Within r2SCAN, the S-intercalated hcp Ru(0001) / hcp Ru(0001) junction at 12.3 S atoms per nm² (listed from the bottom up, close-packed rows parallel) (remark: an idealized interface) is found to have an electrons lost per unit area by the S (Bader analysis, negative if gained) of -5.5 e/nm².